Computed values

## MoSi2-type AlAu2 (I4/mmm)
optB88-vdW results
remark: without LO-TO splitting
highest Γ-point phonon frequency: 172 1/cm

## tetragonal NaLi2BrI2 (I4/mmm), under an applied pressure of 4 GPa
DFT (PBEsol) results
remark: without LO-TO splitting
highest Γ-point phonon frequency: 237 1/cm